rev-vdW-DF2 run on clean GaN(10-10) slab, band of the antisymmetric Ga-N stretch of N bonded to three Ga and Hf (mixed with the motion of the slab's own bonds; Ga-N stretch of N bonded to three Ga and Hf; the 2nd highest in wavenumber of 3 such; 2 modes per cell) at the reacting site after the step HfCl4 → HfCl3* + Cl*, slab model with a cell area of 1.0 nm² (remark: not checked against measurements; the product may have lower forms) finished: infrared intensity (per cell, field normal to the surface) = 4.1 km/mol
PBEsol on r2SCAN+rVV10 geometries run on short-circuited Ru(0001)/ZrO₂(111)/Ru(0001) capacitor with a polar Pca2_1 film, 6 cation planes thick, hcp Ru strained to fit the film, abrupt single-domain model, polarization counted from cubic fluorite, with 1/2 F added for each outermost cation at its top interface (remark: not checked against measurements; rough, as the potential in the film isn't linear) finished: difference between the polarities in the two interfaces' mean electron barrier (polarized up minus down) = 0.04 eV
HSE06 on r2SCAN geometries run on amorphous In-Ga-Zn oxide (In:Ga:Zn = 2:1:3), Zn atom (bonded to 4 O; 2.49 Å from the defect) at interstitial H (charge -1; as H on metal; nearest metals Zn at 1.7 Å, Zn at 1.9 Å, Zn at 2.5 Å, Zn at 2.8 Å and Zn at 3.1 Å) (remark: such values missed their lab check; a learned potential made the glass; usually not the lowest form at this charge; includes a lasting rearrangement of the glass) finished: quadrupole coupling C_Q of ⁶⁷Zn = -16.5 MHz
CCSD(T) with measured sublimation enthalpies run on reaction Ni(Me-amd)2(g) + 3 chd(g) → Ni(s) + 3 C6H6(g) + 2 C2H4(g) + 4 HCN(g) + 6 H2(g), Me-amd: N,N'-dimethylacetamidinate, chd: 1,3-cyclohexadiene finished: reaction enthalpy at 298 K = 4.60 eV
optB86b-vdW run on a bilayer of ZrSSe (Se-Zr-S from the bottom) on ZrSe2 in AbC AbC stacking, sites lettered from the bottom, anions in capitals, strained to a common lattice (remark: not checked against measurements; sensitive to the choice of valence shells) finished: interlayer spacing between the facing atomic planes = 2.970 Å
DD-PBE0 on HSE06 geometries run on baddeleyite (ZrO₂), substitutional Hf impurity at the Zr site adjacent to a substitutional C impurity at the O site, charge -1, spin 1/2, on the O site with 4 Zr at a mean 2.21 Å, about C1 symmetry, nucleus: Zr with 6 O at 2.05 to 2.31 Å and 1 C at 2.27 Å, 2.27 Å from the atom with the most spin (remark: this charge is never the stable one; the isotropic part is numerically unsure by about 3 MHz; the isotropic part lacks core polarization) finished: isotropic ⁹¹Zr hyperfine coupling a = -83.4 MHz
HSE06 run on F_i near the a-HfO₂/a-In₃GaZn₂O₈ interface, on the a-HfO₂ side, 0.6 Å from interface 2, bonds to Hf: 1 at charge +1, 2 at charge -1 (remark: one site in one model) finished: net spin moment (charge state 0) = 1 μB, length of the F atom's shortest bond, to Hf (charge state 0) = 2.068 Å, intrinsic atomic orbital (IAO) charge of the F atom (charge state 0) = -0.52 e, largest Hirshfeld spin of one atom, on O (charge state 0) = 0.56 μB
PBEsol on HSE06 geometries run on AlN, substitutional Co impurity at the Al site, charge -1, spin 3/2, about C3v symmetry, nucleus: N with 3 Al at 1.84 Å and 1 Co at 2.03 Å, 2.03 Å from the atom with the most spin finished: isotropic ¹⁴N hyperfine coupling a = 3.74 MHz, axial ¹⁴N hyperfine coupling b (A∥ = a + 2b) = 1.10 MHz, quadrupole coupling eQVzz/h of ¹⁴N = 0.60 MHz, net spin on the atom (in its Voronoi cell) = 0.098 electrons
DD-RSH-CAM run on monoclinic B₄C (Cm, no. 8), substitutional Te impurity at the C site, substitutional site 2a, coordination number 6 with B ligands, mean bond length at the site 1.74 Å finished: transition level above valence band (+2/0) = 2.21 eV, transition level below conduction band (+2/0) = 1.80 eV, transition level above valence band (0/-2) = 2.86 eV, transition level below conduction band (0/-2) = 1.15 eV
rev-vdW-DF2//r2SCAN+rVV10 run on a-Si₂N₂O (1.7 NH₂ nm⁻², 3.4 OH nm⁻², 3.4 NH nm⁻²), etch step (*NH)2(*O)SiF + HCl(g) → (*NH)(*O)SiClF + *NH2 (HCl breaking the Si-N back bond), Si site with initial bond lengths Si–F 1.59 Å, Si–O 1.64 Å, Si–N 1.69 and 1.71 Å, 1.71 Å bond cleaved, 1.18 nm² cell (remark: not checked against measurements; a proton is already shared or passed in the adsorbed state; one patch of a glass that a learned potential made; one site of one small amorphous model; the surface is metastable, as it has a lower form) finished: adsorption energy before reaction (negative if bound) = -0.85 eV
r2SCAN on r2SCAN+rVV10 geometries run on hydroxylated m-HfO₂(-111) with terminal and bridging OH coverages of 2.3 and 2.3 nm⁻², Se atom (bonded to 2 H, and to Hf of the surface) of intact adsorbed H2Se, adsorbate coverage of 0.76 per nm² (remark: at best metastable, as a reacted form is lower) finished: Bader charge of Se (ground state) = 0.18 e, Bader charge of Se (with the core hole, counting its charge) = 0.29 e, adsorbate's gain of Bader electrons with the core hole (which overstates the charge transfer) = 0.20
HSE06 on r2SCAN geometries run on amorphous In-Ga-Zn oxide (In:Ga:Zn = 1:3:2), O atom (bonded to 3 In and 1 Zn at 1.90 to 2.47 Å), defect-free, quenched sample 6 (remark: such values missed their lab check; a learned potential made the glass) finished: quadrupole coupling C_Q of ¹⁷O = -2.34 MHz